Relaxed structures from a DFT study of these cases:
- an As vacancy with added H near the interface of Al2O3 on In-terminated InAs(001)
- an As vacancy near the interface of Al2O3 on In-terminated InAs(001)

They can include metastable forms and reference structures, such as a clean host or a free molecule. Learned potentials proposed many of the starting structures, and made any amorphous part.

A periodic cell (Al62As40H3In48O104, charge +1), relaxed in r2SCAN:
257
Lattice="12.2171 0 0 0 12.2171 0 -0.1269 -0.2775 28.9809" pbc="T T T"
In 3.281 5.428 0.006
O 10.116 10.017 0.03
In 2.687 0.157 0.315
In 11.928 9.014 0.437
In 8.937 6.106 0.51
In 6.295 8.711 0.476
In 6.162 2.946 0.561
In 9.181 11.848 0.599
As 1.378 4.162 1.428
As 4.435 7.294 1.629
As 4.405 1.465 1.843
As 1.449 10.545 1.752
As 10.727 1.309 1.884
As 10.633 7.375 2.028
As 7.387 10.576 1.965
As 7.544 4.543 2.084
In 0.076 5.779 3.2
In 2.989 8.935 3.179
In 9.14 2.884 3.316
In 2.871 2.999 3.299
In 9.044 9.005 3.339
In -0.005 12.013 3.403
In 5.878 12.115 3.409
In 5.904 6.009 3.454
As 7.529 1.399 4.83
As 1.491 7.409 4.779
As 4.436 10.457 4.847
As 1.504 1.35 4.904
As 4.4 4.431 4.926
As 10.655 4.406 4.862
As 7.511 7.526 4.903
As 10.616 10.5 4.868
In 0.166 3.098 6.269
In 9.085 5.983 6.35
In 12.15 8.922 6.331
In 9.008 12.011 6.307
In 6.012 2.911 6.383
In 6.018 9.036 6.436
In 3.022 12.027 6.42
In 2.973 6.014 6.461
As 4.535 1.353 7.932
As 7.53 4.484 7.875
As 10.608 7.459 7.915
As 1.458 10.484 7.862
As 10.442 1.27 8.039
As 1.468 4.464 8.04
As 4.537 7.498 7.977
As 7.537 10.56 7.962
H 9.666 0.414 9.036
In 9.09 9.005 9.447
In 3.036 9.075 9.447
In 3.025 2.871 9.475
In 8.997 3.052 9.502
In 12.058 5.942 9.521
In 6.052 5.96 9.509
In 0.028 11.994 9.458
In 6.056 12.11 9.533
As 1.506 7.475 10.854
As 1.437 1.389 10.989
As 4.546 4.369 11.007
As 7.593 7.482 11.02
As 10.643 10.534 10.953
As 4.493 10.609 11.039
As 7.558 1.474 11.05
As 10.576 4.402 11.106
In 2.968 5.946 12.407
In 0.036 8.995 12.376
In 9.126 -0.116 12.473
In 6.027 9.012 12.517
In 2.973 -0.05 12.583
In 12.101 2.805 12.602
In 9.097 6.003 12.648
In 6.014 2.904 12.68
As 4.389 7.503 13.92
As 10.836 7.51 13.921
As 7.5 10.676 13.931
As 1.447 4.431 13.975
As 1.41 10.571 13.986
As 10.653 1.223 14.201
As 4.454 1.392 14.24
As 7.462 4.538 14.212
In 9.205 9.168 15.171
In 8.78 2.602 15.389
In 3.186 3.299 15.548
In 0.012 5.945 15.539
In 2.932 9.138 15.54
H 8.229 7.722 15.622
In 5.729 6.01 15.661
In 12.009 11.677 15.748
In 5.893 11.883 15.733
O 7.202 1.337 16.012
O 4.745 10.091 16.116
O 10.999 9.906 16.269
O 4.007 5.022 16.525
O 10.88 5.113 16.744
O 6.393 7.555 16.932
O 1.389 6.719 16.991
O 3.782 7.71 17.132
O 1.189 0.074 17.231
Al 5.171 8.774 17.221
O 2.381 2.617 17.348
O 8.304 9.814 17.269
O 8.93 2.675 17.432
O 1.742 9.631 17.484
Al 3.033 6.115 17.606
O 9.742 7.729 17.591
Al 7.954 8.074 17.601
Al 9.791 5.95 17.739
Al 7.256 1.367 17.784
O 11.453 1.773 17.788
O 8.141 5.342 17.808
O 6.007 0.084 17.945
Al 0.923 1.683 17.937
Al 10.734 9.199 17.86
Al 1.322 8.077 18.136
Al 1.853 11.146 18.398
O 8.655 0.468 18.452
Al 8.666 10.962 18.536
Al 8.205 3.791 18.579
O 5.71 9.636 18.612
Al 9.979 1.759 18.717
O 6.713 2.799 18.741
O 10.428 10.672 18.805
O 11.993 8.463 18.922
O 3.423 11.48 18.929
Al 2.93 3.137 18.972
O 2.604 4.875 18.961
Al 5.099 11.246 19.006
O 2.435 7.356 19.298
O 7.566 7.712 19.326
O 5.51 5.138 19.44
O 10.013 5.89 19.482
O 1.587 2.127 19.6
O 9.197 3.052 19.868
Al 6.371 6.516 19.91
O 0.779 11.532 19.886
O 8.035 10.228 19.961
O 4.223 2.647 20.096
Al 5.787 3.551 20.06
Al 6.567 9.172 20.207
Al 11.186 11.522 20.161
O 10.61 0.948 20.313
O 0.231 6.191 20.339
Al 1.939 5.699 20.431
O 5.265 7.836 20.358
O 11.543 3.403 20.475
Al 11.129 5.05 20.535
Al 3.555 7.924 20.545
Al 11.636 7.833 20.576
Al 9.064 6.626 20.841
O 5.544 10.795 20.775
Al 0.826 2.802 21.041
O 9.893 8.172 20.961
O 2.972 9.429 21.239
O 7.461 6.087 21.256
Al 1.534 -0.053 21.421
Al 10.089 2.41 21.368
Al 8.926 9.747 21.438
O 3.09 6.523 21.504
O 10.606 10.546 21.533
O 3.29 0.094 21.628
O 6.689 3.596 21.586
O 1.716 4.232 21.575
O 5.921 1.098 21.665
Al 4.22 1.654 21.65
O 10.117 5.539 21.877
O 7.353 8.821 21.942
Al 4.084 10.661 21.935
O 0.302 8.287 21.974
O 0.828 1.408 22.109
Al 6.595 11.75 22.248
O 8.274 11.184 22.347
O 8.767 1.693 22.353
Al 1.662 9.345 22.52
O 0.845 10.943 22.475
Al 7.07 2.188 22.612
Al 7.086 5.161 22.725
O 3.827 2.712 22.945
O 10.988 2.99 22.928
O 5.279 5.184 23.001
Al 4.033 6.425 22.966
Al 11.421 10.776 23.107
O 4.825 7.937 23.169
O 5.361 10.948 23.182
Al 8.981 0.217 23.445
Al 1.504 4.585 23.355
O 0.134 5.623 23.411
Al 6.539 8.17 23.392
O 10.854 0.231 23.512
O 8.466 4.353 23.52
Al 10.444 4.971 23.588
O 3.017 10.405 23.605
Al 12.073 1.71 23.651
O 7.156 0.595 23.795
Al 0.019 7.437 23.795
Al 4.791 3.747 23.919
O 1.793 8.234 23.852
O 2.844 5.58 24.039
O 7.232 6.635 23.981
O 6.344 2.867 24.195
O 11.495 9.379 24.184
O 1.077 3.148 24.278
O 10.475 6.741 24.3
Al 4.262 11.33 24.454
O 8.942 11.352 24.944
O 6.583 9.094 24.976
O 4.497 0.706 25.07
Al 8.343 3.638 25.122
Al 2.691 9.179 25.069
O 0.651 0.901 25.235
Al 6.493 1.294 25.339
O 10.078 4.144 25.338
Al 7.501 10.482 25.537
O 4.509 4.53 25.554
Al 3.405 5.953 25.719
O 0.367 7.517 25.695
Al 7.341 6.42 25.771
O 3.584 7.752 25.782
O 4.223 10.166 25.785
O 8.179 2.02 25.905
Al 1.323 2.466 25.878
Al 12.005 9.275 25.902
Al 10.477 6.913 26.032
O 1.455 10.145 26.015
O 7.269 4.641 26.161
Al 5.22 8.443 26.176
O 6.464 11.749 26.232
O 11.406 10.92 26.417
Al 0.701 11.779 26.406
O 8.771 7.133 26.493
Al 9.727 11.192 26.531
Al 4.108 1.407 26.645
O 5.871 6.882 26.571
O 5.657 2.258 26.739
O 2.769 2.398 26.76
Al 5.679 4.063 26.773
Al 10.905 4.036 26.868
O 8.453 9.983 26.931
O 0.178 3.119 27.019
O 10.765 8.444 26.98
O 2.295 5.635 27.054
O 11.406 5.715 27.08
Al 5.124 10.988 27.118
Al 0.767 6.589 27.17
Al 8.74 1.79 27.602
O 9.558 0.233 27.692
O 5.519 9.407 27.725
O 4.055 -0.02 27.752
Al 9.106 8.579 27.766
O 0.965 0.349 27.994
O 10.057 2.914 27.953
H 9.068 5.029 28.016
O 5.031 4.265 28.407
O 0.99 7.555 28.559
In 11.932 2.02 28.79
O 7.576 1.53 28.856
O 8.024 7.729 28.937

A periodic cell (Al62As40H3In48O104, charge -1), relaxed in r2SCAN:
257
Lattice="12.2171 0 0 0 12.2171 0 -0.1269 -0.2775 28.9809" pbc="T T T"
In 3.302 5.436 0.015
In 2.701 0.181 0.325
In 8.958 6.149 0.548
In 6.313 8.757 0.513
In 11.94 9.051 0.483
In 6.181 2.972 0.595
In 9.236 11.867 0.628
As 1.4 4.195 1.434
As 4.446 7.319 1.629
As 4.424 1.487 1.847
As 1.465 10.577 1.759
As 10.753 1.344 1.904
As 7.42 10.614 1.981
As 7.562 4.572 2.089
As 10.645 7.428 2.059
In 0.058 5.784 3.241
In 2.996 8.959 3.197
In 2.859 2.991 3.326
In 9.212 2.992 3.373
In 9.068 9.051 3.396
In 0.091 12.095 3.445
In 5.909 12.157 3.431
In 5.914 6.03 3.465
As 7.578 1.442 4.833
As 1.5 7.431 4.786
As 4.452 10.481 4.842
As 4.412 4.447 4.924
As 10.789 4.381 4.932
As 7.526 7.537 4.912
As 10.656 10.57 4.878
As 1.478 1.475 4.964
In 9.148 5.956 6.281
In 12.158 8.953 6.345
In 8.995 12.011 6.343
In 6.027 2.926 6.393
In 5.969 8.993 6.431
In 3 12.088 6.354
In 2.911 5.957 6.482
In 11.882 2.596 6.666
As 4.527 1.37 7.928
As 1.369 4.361 7.899
As 7.572 4.497 7.871
As 10.615 7.457 7.906
As 1.47 10.533 7.861
As 7.477 10.507 7.932
As 4.5 7.465 7.977
As 10.117 0.933 8.446
H 9.217 0.035 9.372
In 2.978 2.944 9.405
In 12.129 5.9 9.439
In 9.077 8.998 9.418
In 3.028 9.084 9.423
In 8.967 3.03 9.545
In 6.056 5.95 9.486
In -0.01 11.958 9.51
In 6.053 12.107 9.503
As 1.503 7.47 10.837
As 1.452 1.394 10.962
As 4.539 4.36 10.994
As 7.59 7.47 11.013
As 10.625 10.461 11.006
As 4.491 10.607 11.029
As 7.501 1.465 11.097
As 10.59 4.421 11.076
In 2.964 5.94 12.376
In 0.023 8.933 12.387
In 6.02 9.002 12.491
In 9.113 12.086 12.453
In 2.964 -0.05 12.553
In 12.093 2.796 12.553
In 9.097 5.982 12.619
In 5.963 2.889 12.691
As 4.385 7.491 13.912
As 10.821 7.467 13.95
As 7.492 10.654 13.93
As 1.437 4.422 13.959
As 1.411 10.551 13.961
As 10.655 1.216 14.183
As 7.453 4.524 14.201
As 4.421 1.368 14.26
In 9.211 9.159 15.158
In 8.776 2.585 15.366
In 3.17 3.292 15.528
In 0.013 5.914 15.545
In 2.94 9.135 15.511
In 5.733 5.999 15.638
H 8.232 7.72 15.671
In 12.023 11.665 15.708
In 5.893 11.87 15.717
O 7.206 1.32 16.006
O 4.737 10.082 16.129
O 11.001 9.905 16.264
O 4.007 5.008 16.516
O 10.913 5.098 16.8
O 6.375 7.536 16.944
O 1.391 6.705 16.998
O 1.182 0.078 17.225
O 3.766 7.704 17.158
Al 5.159 8.761 17.227
O 2.378 2.624 17.349
O 8.302 9.81 17.267
O 8.927 2.665 17.421
O 1.746 9.633 17.48
Al 3.035 6.097 17.582
O 9.752 7.728 17.599
Al 7.957 8.063 17.571
Al 7.264 1.361 17.773
O 11.46 1.798 17.802
O 8.156 5.345 17.82
Al 9.806 5.953 17.754
Al 10.743 9.196 17.85
O 6.015 0.081 17.948
Al 0.927 1.686 17.934
Al 1.339 8.076 18.129
Al 1.856 11.15 18.383
O 8.663 0.464 18.451
Al 8.67 10.956 18.528
Al 8.213 3.785 18.567
O 5.703 9.633 18.613
Al 9.981 1.76 18.711
O 6.722 2.794 18.735
O 10.432 10.667 18.802
O 12.003 8.461 18.911
O 3.424 11.49 18.923
Al 2.935 3.143 18.966
O 2.614 4.883 18.96
Al 5.1 11.246 18.999
O 2.416 7.367 19.328
O 7.572 7.719 19.311
O 5.521 5.137 19.431
O 10.022 5.901 19.497
O 1.597 2.131 19.604
O 9.207 3.054 19.86
Al 6.385 6.516 19.89
O 0.783 11.54 19.877
Al 5.797 3.55 20.048
O 8.04 10.233 19.959
O 4.231 2.65 20.086
Al 6.575 9.169 20.194
Al 11.191 11.523 20.151
O 10.614 0.948 20.309
O 0.232 6.189 20.344
Al 1.947 5.717 20.425
O 5.274 7.831 20.352
O 11.55 3.404 20.487
Al 11.134 5.05 20.541
Al 3.566 7.925 20.548
Al 11.644 7.834 20.563
O 5.55 10.801 20.77
Al 9.072 6.629 20.851
Al 0.84 2.812 21.043
O 9.901 8.175 20.965
O 7.467 6.086 21.245
O 2.987 9.438 21.231
Al 1.54 -0.04 21.407
Al 10.098 2.409 21.365
Al 8.934 9.749 21.433
O 3.105 6.521 21.505
O 10.613 10.551 21.525
O 3.297 0.102 21.617
Al 4.229 1.66 21.642
O 6.699 3.596 21.574
O 1.724 4.245 21.573
O 5.928 1.101 21.66
O 10.12 5.534 21.883
O 7.362 8.819 21.933
Al 4.092 10.669 21.932
O 0.313 8.299 21.954
O 0.835 1.417 22.107
Al 6.604 11.754 22.242
O 8.774 1.69 22.343
O 8.283 11.181 22.348
Al 1.669 9.355 22.502
O 0.854 10.954 22.46
Al 7.08 2.192 22.607
Al 7.091 5.158 22.716
O 3.824 2.723 22.928
O 10.989 2.992 22.934
O 5.286 5.181 22.996
Al 4.044 6.427 22.967
Al 11.431 10.785 23.096
O 4.836 7.939 23.155
O 5.372 10.951 23.177
Al 8.989 0.217 23.449
Al 1.52 4.599 23.357
O 0.147 5.634 23.406
Al 6.548 8.171 23.383
O 10.861 0.236 23.501
O 8.464 4.343 23.516
Al 10.463 4.976 23.59
O 3.027 10.417 23.593
Al 12.08 1.717 23.653
O 7.166 0.594 23.787
Al 0.033 7.452 23.794
O 1.81 8.244 23.827
Al 4.791 3.745 23.916
O 2.86 5.59 24.046
O 7.243 6.632 23.961
O 6.337 2.86 24.176
O 11.511 9.386 24.164
O 1.085 3.16 24.271
O 10.484 6.75 24.286
Al 4.273 11.333 24.451
O 8.954 11.353 24.947
O 4.492 0.713 25.048
O 6.588 9.095 24.962
Al 8.362 3.643 25.125
Al 2.685 9.191 25.06
O 0.647 0.918 25.228
Al 6.5 1.299 25.329
O 10.091 4.165 25.332
O 4.515 4.521 25.548
Al 7.504 10.487 25.525
Al 3.44 5.968 25.731
O 0.395 7.545 25.674
Al 7.327 6.411 25.754
O 3.577 7.773 25.77
O 4.23 10.17 25.778
O 8.193 2.023 25.887
Al 1.326 2.48 25.877
Al 12.005 9.287 25.892
Al 10.455 6.916 26.016
O 1.457 10.169 25.992
O 7.272 4.636 26.152
Al 5.216 8.453 26.167
O 6.458 11.751 26.209
O 11.408 10.934 26.401
Al 0.702 11.797 26.408
O 5.83 6.862 26.506
O 8.751 7.122 26.476
Al 4.113 1.405 26.632
Al 9.726 11.177 26.553
O 5.662 2.252 26.711
O 2.783 2.406 26.735
Al 5.684 4.049 26.77
Al 10.916 4.056 26.871
O 10.734 8.459 26.911
O 8.432 9.98 26.921
O 0.191 3.144 27.016
O 11.422 5.739 27.05
O 2.311 5.665 27.052
Al 5.132 10.988 27.118
Al 0.781 6.621 27.154
Al 8.75 1.799 27.596
O 4.059 -0.019 27.735
O 9.546 0.234 27.69
O 5.531 9.403 27.716
Al 9.107 8.589 27.754
O 10.068 2.922 27.932
O 0.982 0.374 27.983
H 9.146 5.078 28.054
O 5.045 4.267 28.396
O 0.972 7.63 28.511
O 7.569 1.568 28.829
In 11.963 2.063 28.821
O 8.019 7.748 28.914
O 10.018 9.774 28.944

A periodic cell (Al62As40H3In48O104, net moment 1 μB), relaxed in r2SCAN:
257
Lattice="12.2171 0 0 0 12.2171 0 -0.1269 -0.2775 28.9809" pbc="T T T"
In 3.29 5.437 0.013
In 2.694 0.169 0.324
In 8.948 6.122 0.535
In 6.309 8.737 0.496
In 11.94 9.028 0.468
In 6.167 2.968 0.591
In 9.216 11.845 0.62
As 1.388 4.178 1.429
As 4.445 7.309 1.629
As 1.458 10.562 1.764
As 10.735 1.324 1.899
As 4.415 1.475 1.856
As 10.642 7.397 2.047
As 7.406 10.593 1.983
As 7.558 4.555 2.101
In 0.079 5.787 3.221
In 3.003 8.951 3.192
In 2.867 3.002 3.315
In 9.162 2.915 3.366
In 9.063 9.027 3.377
In 0.022 12.038 3.433
In 5.905 12.142 3.439
In 5.908 6.02 3.462
As 1.504 7.423 4.782
As 1.492 1.406 4.915
As 7.567 1.399 4.875
As 4.411 4.436 4.925
As 10.718 4.409 4.873
As 7.522 7.529 4.908
As 4.446 10.475 4.855
As 10.625 10.531 4.895
In 9.112 5.963 6.323
In 12.16 8.934 6.337
In 6.023 2.917 6.402
In 12.164 2.886 6.443
In 6.023 9.037 6.434
In 2.979 12.04 6.398
In 9.079 12.064 6.413
In 2.959 5.994 6.463
As 4.5 1.361 7.918
As 10.622 1.366 7.931
As 7.56 4.483 7.879
As 10.62 7.444 7.909
As 1.438 10.503 7.883
As 1.438 4.432 7.971
As 4.536 7.493 7.967
As 7.56 10.542 7.96
H 7.584 1.419 8.72
In 2.974 2.881 9.45
In 9 2.863 9.39
In 9.086 8.969 9.437
In 3.031 9.078 9.43
In 12.14 12.03 9.417
In 6.091 -0.072 9.476
In 6.057 5.945 9.489
In 12.062 5.883 9.492
As 1.495 7.458 10.825
As 10.621 10.517 10.941
As 1.416 1.361 10.967
As 10.523 4.334 11.041
As 4.533 4.357 10.986
As 7.584 7.463 11.018
As 4.511 10.622 11.003
As 7.554 1.443 11.151
In 0.035 8.984 12.344
In 2.959 5.94 12.383
In 2.971 -0.057 12.544
In 6.017 9.013 12.486
In 9.151 12.048 12.511
In 12.089 2.802 12.555
In 9.104 5.96 12.601
In 5.979 2.934 12.703
As 4.384 7.497 13.901
As 10.831 7.487 13.886
As 7.488 10.644 13.946
As 1.433 4.425 13.955
As 1.416 10.556 13.961
As 10.67 1.219 14.205
As 4.432 1.378 14.236
As 7.468 4.541 14.22
In 9.215 9.135 15.156
In 8.776 2.583 15.376
In 3.166 3.293 15.531
In 0.007 5.942 15.522
In 2.933 9.126 15.519
In 5.721 6.01 15.643
H 8.242 7.697 15.648
In 12.022 11.654 15.723
In 5.883 11.879 15.724
O 7.199 1.326 16.007
O 4.734 10.086 16.119
O 11.004 9.888 16.259
O 4 5.013 16.512
O 10.891 5.112 16.749
O 6.386 7.549 16.929
O 1.385 6.713 16.986
O 3.777 7.702 17.134
O 1.18 0.07 17.227
Al 5.164 8.767 17.219
O 2.378 2.614 17.344
O 8.311 9.803 17.267
O 8.925 2.665 17.425
O 1.742 9.627 17.477
Al 3.028 6.104 17.589
O 9.747 7.72 17.596
Al 7.956 8.062 17.587
Al 9.797 5.944 17.741
Al 7.256 1.36 17.777
O 11.454 1.787 17.797
O 8.147 5.338 17.812
O 6.005 0.08 17.943
Al 0.921 1.68 17.933
Al 10.733 9.193 17.852
Al 1.325 8.074 18.128
O 8.655 0.461 18.449
Al 1.852 11.142 18.389
Al 8.667 10.954 18.53
Al 8.206 3.783 18.572
O 5.706 9.632 18.609
Al 9.977 1.755 18.713
O 6.715 2.793 18.737
O 10.43 10.668 18.798
O 11.995 8.46 18.915
O 3.421 11.479 18.924
Al 2.93 3.135 18.965
O 2.605 4.874 18.955
Al 5.097 11.242 19.001
O 2.426 7.356 19.304
O 7.566 7.709 19.317
O 5.512 5.133 19.435
O 10.018 5.886 19.484
O 1.591 2.124 19.598
O 9.199 3.047 19.863
Al 6.374 6.511 19.9
O 0.78 11.531 19.88
O 8.037 10.226 19.957
O 4.224 2.644 20.089
Al 5.789 3.546 20.053
Al 6.569 9.167 20.198
Al 11.187 11.517 20.154
O 10.609 0.943 20.31
O 0.231 6.187 20.338
Al 1.941 5.701 20.424
O 5.266 7.83 20.351
O 11.545 3.398 20.48
Al 11.131 5.046 20.537
Al 3.557 7.92 20.541
Al 11.638 7.83 20.568
Al 9.066 6.621 20.839
O 5.544 10.793 20.77
Al 0.832 2.801 21.038
O 9.895 8.168 20.958
O 7.463 6.082 21.249
O 2.976 9.428 21.232
Al 1.535 -0.052 21.413
Al 10.091 2.404 21.366
Al 8.928 9.743 21.434
O 3.095 6.518 21.5
O 10.608 10.542 21.526
O 3.292 0.093 21.622
Al 4.222 1.652 21.645
O 6.692 3.592 21.578
O 1.718 4.233 21.571
O 5.922 1.095 21.66
O 10.116 5.533 21.877
O 7.355 8.816 21.936
Al 4.086 10.659 21.932
O 0.305 8.288 21.963
O 0.829 1.407 22.106
Al 6.597 11.747 22.245
O 8.768 1.687 22.348
O 8.277 11.177 22.347
Al 1.663 9.345 22.511
O 0.847 10.943 22.467
Al 7.072 2.185 22.608
Al 7.087 5.156 22.72
O 3.825 2.713 22.936
O 10.985 2.986 22.93
O 5.28 5.179 22.996
Al 4.035 6.422 22.963
Al 11.423 10.775 23.1
O 4.828 7.934 23.158
O 5.364 10.943 23.177
Al 8.982 0.212 23.447
Al 1.509 4.586 23.353
O 0.137 5.623 23.405
Al 6.54 8.167 23.387
O 10.855 0.228 23.505
O 8.465 4.346 23.517
Al 10.448 4.969 23.587
O 3.02 10.404 23.598
Al 12.074 1.708 23.65
O 7.158 0.59 23.79
Al 0.024 7.438 23.794
O 1.799 8.233 23.839
Al 4.79 3.743 23.917
O 2.848 5.58 24.039
O 7.234 6.629 23.971
O 6.341 2.861 24.183
O 11.5 9.379 24.174
O 1.078 3.149 24.273
O 10.478 6.74 24.292
Al 4.265 11.325 24.452
O 8.945 11.35 24.947
O 6.582 9.091 24.968
O 4.491 0.703 25.058
Al 8.349 3.636 25.123
Al 2.685 9.179 25.064
O 0.646 0.905 25.232
Al 6.494 1.293 25.333
O 10.081 4.15 25.335
O 4.511 4.525 25.55
Al 7.5 10.48 25.533
Al 3.416 5.955 25.722
O 0.379 7.525 25.684
Al 7.333 6.412 25.764
O 3.58 7.756 25.775
O 4.223 10.163 25.783
O 8.184 2.017 25.896
Al 1.321 2.469 25.877
Al 12.002 9.277 25.897
Al 10.465 6.909 26.023
O 1.453 10.152 26.003
O 7.268 4.634 26.157
Al 5.216 8.443 26.174
O 6.459 11.746 26.221
O 11.403 10.924 26.411
Al 0.699 11.784 26.408
O 5.853 6.87 26.544
O 8.761 7.122 26.485
Al 9.722 11.183 26.544
Al 4.107 1.402 26.636
O 5.655 2.252 26.718
O 2.773 2.398 26.745
Al 5.678 4.052 26.772
Al 10.907 4.041 26.869
O 10.749 8.445 26.944
O 8.443 9.976 26.926
O 0.182 3.127 27.018
O 2.301 5.645 27.053
O 11.412 5.721 27.065
Al 5.125 10.986 27.118
Al 0.771 6.601 27.162
Al 8.738 1.792 27.601
O 4.055 -0.021 27.745
O 9.54 0.228 27.696
O 5.524 9.403 27.721
Al 9.109 8.578 27.76
O 10.061 2.911 27.942
O 0.972 0.357 27.991
H 9.105 5.047 28.04
O 5.033 4.263 28.402
O 0.982 7.586 28.536
O 7.56 1.561 28.841
In 11.944 2.037 28.807
O 8.026 7.735 28.929
O 10.009 9.75 28.977
